a regular Al-O bond near the interface of Al2O3 on As-terminated In0.5Ga0.5As(001) (1.0 Å into the amorphous Al2O3 from interface 1, the upper As-terminated (001) face of In0.5Ga0.5As against Al2O3, total charge 0, reaction: Al-O + H2 → Al-H + H-O) was studied in HISS (remark: one path at one site in one model; the bonds that change differ from those named; not checked against measurements), where its forward barrier equals 2.14 eV, its reverse barrier equals 0.21 eV and its reaction energy (final less initial state) equals 1.93 eV. Within HISS, a C dangling bond (backed by three Si) near the interface of SiO2 on the polar faces of 4H-SiC (0.8 Å into the 4H-SiC from interface 2, the C face, (000-1), of 4H-SiC against SiO2, total charge 0, reaction: C-H + HCl → C-Cl + H2) (remark: one path at one site in one model; not checked against measurements) is found to have a forward barrier of 6.77 eV, a reverse barrier of 4.21 eV and a reaction energy (final less initial state) of 2.56 eV. a-SiO$_{2}$/a-InGaZnO$_{4}$ interface with a nearby oxygen vacancy (0.3 Å into the amorphous SiO2 from interface 1, total charge +2, reaction: H in the O vacancy + H on a nearby anion → the vacancy + H2) was studied in DFT-HSE06 (remark: one path at one site in one model; the H2 is bound to the site; not checked against measurements), where its forward barrier equals 1.95 eV. a Si dangling bond (backed by three O) near the interface of SiO2 on Si0.75Ge0.25(110) strained to Si (4.3 Å into the amorphous SiO2 from interface 2, total charge 0, reaction: Si• + H2O → Si-OH + H) was studied in DFT-r2SCAN (remark: one path at one site in one model; an end point may not be fully relaxed; not checked against measurements), where its forward barrier equals 0.14 eV, its reverse barrier equals 0.76 eV and its reaction energy (final less initial state) equals -0.62 eV. A Si dangling bond (backed by three Si, a model of the Pb1 centre) near the interface of SiO$_{2}$/Si(001) interface (0.6 Å into the Si from interface 2, total charge 0, reaction: Si-H → bare Si + H in a nearby bond) was studied in RPBE (remark: one path at one site in one model; the same calculation in HSE06 missed its lab check), where its forward barrier equals 2.42 eV, its reverse barrier equals 0.59 eV and its reaction energy (final less initial state) equals 1.83 eV. Within RPBE, host Hf-O bond close to the interface of an amorphous HfO$_{2}$ film on amorphous InGa$_{3}$Zn$_{2}$O$_{8}$ (1.7 Å into the amorphous HfO2 from interface 1, total charge 0, reaction: Hf-O + H2 → Hf-H + H-O) (remark: one path at one site in one model; not checked against measurements) is found to have a forward barrier of 1.28 eV, a reverse barrier of 0.68 eV and a reaction energy (final less initial state) of 0.60 eV. an As dangling bond (backed by two Ga and one As) near the interface of Al2O3 on As-terminated GaAs(001) (1.2 Å into the GaAs from interface 1, the upper As-terminated (001) face of GaAs against Al2O3, total charge 0, reaction: As• + H2 → As-H + H) was studied in RPBE (remark: one path at one site in one model; a route with other bond changes is lower; the released atom ends up bonded, not free; not checked against measurements), where its forward barrier equals 0.93 eV and its reverse barrier equals 0.45 eV. A Si dangling bond (backed by three Si, a centre of the Pb family) near the interface of Si$_{2}$N$_{2}$O/Si(001) interface (0.8 Å into the Si from interface 1, total charge 0, reaction: Si-H + H′2 → Si-H′ + HH′) was studied in DFT-HSE06 (remark: one path at one site in one model; this method missed its lab check), where its forward barrier equals 2.41 eV, its reverse barrier equals 2.51 eV and its reaction energy (final less initial state) equals -0.11 eV.